Calculated properties

CaPt2Cu3 (space group P6/mmm) / r2SCAN / shear modulus: 57 GPa / Young's modulus: 149 GPa